Simulation summary

Crystal	Space group	Case	Functional	Remark	Result
clean Mo(110)	-	surface Mo atom (bonded to H and 10 Mo; level with the adsorbate-free surface's top heavy atom; one of 2 alike) beside reacted NiCp2 (split into C10H9Ni (on Mo) and H (on Mo)), coverage 0.89 per nm²	PBEsol ΔSCF on r2SCAN+rVV10 geometries	its lab check passed, but had no case like this; other products may be lower	E_B(Mo 3d5/2) (E_F = 0, calibrated to one experimental line) 227.68 eV; Mo 3d5/2 relative binding energy (substrate line set to zero) -0.21 eV
a-Al2SiO5	-	reaction Si-O + H2 → Si-H + H-O of one molecule with one Si-O bond, at one 1.57 Å bond picked for a low transition state, with the attacked Si bonded to 4 O, and the leaving O to 1 Si and 1 Al at an angle of 121° to the bond	r2SCAN+rVV10	this method missed its lab check on reaction energies; a learned potential made the glass; the search is unsure in glasses with a metal; the attacked bond doesn't fully break	reaction free energy (25 °C, 1 bar of each gas) 1.50 eV; reaction free energy (400 °C, 1 bar of each gas) 1.99 eV; reaction free energy (900 °C, 1 bar of each gas) 2.65 eV
adsorbate-free AlN(10-10)	-	ordered monolayer of the carboxylic acid C3H6O2 (R-COOH → RCOO* + H*, R = ethyl, H* on a surface anion), 3.24 molecules per nm², 1 per cell	r2SCAN+rVV10 on rev-vdW-DF2 geometries	not checked against measurements	SAM formation energy per molecule vs the unfunctionalized surface and gas-phase precursor (negative if exothermic) -4.94 eV
ordered Hf0.5Zr0.5O2	Pc	nearest-neighbor W(Hf)–Al(Zr) pair, polar orthorhombic phase, Hf and Zr in alternate (001) planes, charge +2, spin 1/2, about C1 symmetry, nucleus: W with 7 O at 1.83 to 2.20 Å, part of the defect, 3.27 Å from the atom with the most spin	r2SCAN on HSE06 geometries	transition-metal guests' couplings missed their lab check; the isotropic part lacks core polarization; in a test radical the isotropic part was over 25% off the all-electron value	b(¹⁸³W) (hyperfine tensor with A∥ = a + 2b) 0.21 MHz
the reaction Si2H6* → SiH3SiH2* + H* on Ru(10-15) precovered with 5.9 Si per nm²	-	1.35 nm² cell	harmonic transition-state theory on r2SCAN+rVV10//rev-vdW-DF2	the same calculation in rev-vdW-DF2 missed its lab check on clean surfaces' barriers; an adsorbate has partly split; an adsorbed state may be short-lived; it may split as it lands	log10(k_f/s⁻¹) at 200 °C 13.0; log10(k_f/s⁻¹) at 300 °C 13.1; log10(k_f/s⁻¹) at 400 °C 13.1
Cu(100), with half a layer of Cl in fourfold hollows (c(2×2))	-	recoil ejection of Cu from the surface, kick along the outward normal to the Cu atom, which has 8 Cu-Cu and 2 Cu-Cl bonds to the surface and lies 1.66 Å below the highest atom, 1.01 nm² cell at 0 K, one trajectory after a recoil of 6.634 eV	r2SCAN molecular dynamics	-	CuCl2 exit angle relative to the normal as it clears the surface 0 deg; lateral kinetic energy of CuCl2 as it clears the surface 0.00 eV; kinetic energy of CuCl2 in its center-of-mass frame as it clears the surface 1.63 eV; total kinetic energy of the slab atoms at the moment the CuCl2 comes clear 0.19 eV; maximum displacement magnitude among slab atoms when the CuCl2 has just cleared the surface 0.42 Å
rhombohedral LaAlO3	R-3c	Ga(i) center, in the lowest form on its migration path	PBEsol	rough, as the host's stress is far from linear; a rival form or path lies close; not checked against measurements	minimum principal component of the elastic dipole tensor, charge state +3, Fermi level at the valence band maximum (positive for expansion) 17.6 eV; intermediate principal component of the defect elastic dipole in charge state +3, Fermi energy at the valence-band maximum, positive for a defect that expands the host 20.9 eV; largest eigenvalue of the defect force-dipole tensor at charge +3, with the Fermi level at the valence band edge (positive when the defect expands the lattice) 39.5 eV
OH-terminated α-cristobalite SiO2(101) bearing 4.9 single Si–OH groups per square nanometer	-	O atom (in a molecule with no bond to the surface; bonded to C; one of 6 alike) of intact adsorbed dicobalt hexacarbonyl tert-butylacetylene, coverage 0.61 per nm²	PBEsol ΔSCF on r2SCAN+rVV10 geometries	not checked against measurements	core-level O 1s binding-energy shift (relative to O bonded to C in gaseous CCTBA) -0.42 eV
CH2CHCHCO* → CH2CCHCO* + H* on Al/Ru-terminated RuAl(110)	-	-	rev-vdW-DF2	-	transition-state C–H bond length for the bond being broken 1.49 Å; abs(ν_imag) at the TS, rigid slab 671 1/cm; net atomic Bader charges summed over the adsorbate in the transition state -1.14 e; ΔZPE‡ (forward) -0.16 eV
TiAlN2	I41/amd	Ga on Al's site, an ordered alloy	RPBE on r2SCAN geometries	not checked against measurements	Ga impurity formation energy, referenced to bulk Ga and bulk Al 2.66 eV
cubic ZnTe	-	substitutional potassium impurity at the zinc site	HSE06	-	distance between K and its nearest neighbor Te in the +1 charge state 3.30 Å; Δr(K) from the lattice site, q = +1 1.40 Å; distance between K and its nearest neighbor Te in the 0 charge state 3.03 Å; Δr(K) from the lattice site, q = 0 1.25 Å
rutile TiO2	-	Pt(Ti) center, charge +1, spin 1/2, about C1 symmetry, nucleus: Ti with 6 O at 1.82 to 2.12 Å, 2.12 Å from the atom with the most spin	HSE06	not checked against measurements	e²qQ/h of ⁴⁷Ti -22.9 MHz; η 0.39
gas-phase formation of WO(CH3CH2O)F3 and HF from WOF4 and CH3CH2OH by protonolysis	-	-	PBE0-D3(BJ)//ωB97X-D3(BJ)	the same calculation in ωB97M-V missed its lab check on activation energies; the saddle lies below the separated products	Δ‡H at 298 K (singlet PES, referenced to separated reactants) -7.6 kJ mol⁻¹
clean (001) face of TiSi2 in the C54 structure	-	C atom (bonded to H, N and 2 C; one of 2 alike) of intact adsorbed SiH3(NiPr2), coverage 0.64 per nm²	r2SCAN ΔSCF on r2SCAN+rVV10 geometries	its lab check passed, but had no case like this; the thin slab distorts; the surface is metastable, as it has a lower form; a bond of the surface opens; the hole is probably overscreened in this small cell; a charge-transfer final state, so the main line may lie higher	E_B(C 1s) (E_F = 0, calibrated to one experimental line) 286.15 eV
an antiparallel bilayer of CdI2-type ZnBr2 on ZrS2 in AbC AcB stacking	-	sites lettered from the bottom, anions in capitals, strained to a common lattice	LDA	not checked against measurements	theoretical bandgap energy 1.01 eV
pristine surface of amorphous Al2O3	-	surface Al atom (bonded to 4 O, and to F of the adsorbate; 1.1 Å below the adsorbate-free surface's top heavy atom) beside reacted WF6 (split into F5W (on Al and O) and F (on Al)), coverage 0.90 per nm²	r2SCAN ΔSCF on r2SCAN+rVV10 geometries	its lab check passed, but had no case like this; one small patch, and a learned potential made the glass; its calibration, in a metal, may not carry over; other products may be lower	E_B(Al 2p3/2) (adsorbate-free surface E_vac = 0, calibrated to one experimental line) 80.50 eV
zinc-blende BN	-	C(B) center, net spin 0 μB at charge +1 and 1 μB at charge 0	HISS	one charge is never the lowest (negative U); such values missed their lab check	Franck–Condon shift d_FC in charge state +1, from the geometry of charge state 0 2.32 eV; electron–phonon coupling strength (Huang–Rhys factor) in charge state +1, from the geometry of charge state 0 20; effective mode energy in charge state +1, one-dimensional +1/0 configuration coordinate 111 meV; effective mode energy in charge state 0, one-dimensional +1/0 configuration coordinate 83 meV; photoluminescence linewidth at 0 K for recombination of a valence-band hole with the defect in charge state 0 0.82 eV
molybdenum carbide Mo2C	Pbcn	Fe diffusing interstitially, axes a < c < b	RPBE on r2SCAN geometries	not checked against measurements	migration barrier within the (010) plane 0.76 eV; E_m (3D) 1.01 eV; transition-state solution energy of Fe, highest saddle, vs. elemental bulk Fe 4.50 eV
(La, V)-codoped t-HfO2 (P42/nmc) with dopants on 9.38% and 9.38% of cation sites, respectively	-	stress-free, one quasi-random Hf26La3V3O64 cell	HSE06 on r2SCAN+rVV10 geometries	the same calculation in r2SCAN+rVV10 missed its lab check; the polar phase is strongly distorted; the tetragonal cell is distorted, and is tetragonal only on average	total energy relative to the ferroelectric orthorhombic phase (Pca21) -22.3 meV per formula unit
adsorbate-free β-Si3N4(0001)	-	C atom (in C5HF6O2; bonded to H and 2 C, and to Si of the surface) of reacted hexafluoroacetylacetone (enol) (split into C5HF6O2 (on N and Si) and H (on N)), coverage 0.67 per nm²	r2SCAN on r2SCAN+rVV10 geometries	the surface is metastable, as it has a lower form; other products may be lower	initial-state Bader charge of C (no core hole) -0.68 e; net Bader charge of the core-ionized carbon atom, core-hole charge included -1.24 e; number of electrons gained by the adsorbate on core-hole formation from Bader analysis, which overestimates the charge transfer 0.46
SiHCl3 adsorbed on Si-terminated NbSi2(10-12) precovered with 3.9 CH3O per nm²	-	1.53 nm² cell	rev-vdW-DF2	it may split as it lands	q_ads (Bader) -0.06 e; adsorption-induced work function change 0.33 eV; maximum harmonic vibrational wavenumber of the adsorbate 2216 1/cm
SiH3(NEt2) adsorbed on bare monoclinic ZrO2(-111)	-	coverage 0.75 per nm², intact	r2SCAN+rVV10	not checked against measurements	E_ads (negative for stable adsorption) -1.77 eV
reaction Ni(EtCp)2(g) + 4 AlH3(N(CH3)3)(g) → NiAl3(s) + Al(EtCp)(g) + EtCpH(g) + 4 N(CH3)3(g) + 11/2 H2(g)	-	EtCpH: 1-ethylcyclopentadiene	optB88-vdW//rev-vdW-DF2	this method missed its lab check, putting depositions too far uphill	reaction energy without zero-point or thermal corrections -1.07 eV; reaction free energy at 200 °C with each gas at 1 bar -5.07 eV; reaction free energy at 300 °C with each gas at 1 bar -5.86 eV; reaction free energy at 400 °C with each gas at 1 bar -6.65 eV
TaN(001)/a-HfO2/TaN(001) stack with 4.8 extra O atoms per nm²	-	interstitial H (3.2 Å into the electrode from the electrode's outer plane; nearest its centre are H at 0.0 Å, Ta at 1.7 Å and Ta at 1.8 Å) in a stack	PBEsol on r2SCAN geometries	atoms' shifts narrowly missed their lab check; one small model of the interface; the stack has a lower, rebuilt form	initial-state Ta 4f XPS shift produced by the defect at a single atomic site 1.7 Å from its center -0.31 eV; initial-state contribution to the defect-induced Ta 4f binding-energy shift ΔE_B of an individual atom 1.8 Å from the defect center (algebraically lower of 2 distinct shifts at that distance) 0.05 eV; defect-induced Ta 4f core-level binding energy shift (initial-state approximation, single atom at 1.8 Å from the defect centre, higher-valued of 2 groups there) 0.21 eV; initial-state N 1s XPS shift produced by the defect at a single atomic site 2.1 Å from its center -0.94 eV; initial-state contribution to the defect-induced N 1s binding-energy shift ΔE_B of an individual atom 2.2 Å from the defect center (algebraically lower of 2 distinct shifts at that distance) -0.36 eV; defect-induced N 1s core-level binding energy shift (initial-state approximation, single atom at 2.2 Å from the defect centre, higher-valued of 2 groups there) -0.16 eV